Simulation summary

We ran HISS on SrPdMnSiGe (C2) (remark: doubtful) and found that its mixing energy relative to SrPdMnGe$_2$ and SrPdMnSi$_2$ in the I$\bar{4}$m2 structure is -0.379 meV/atom.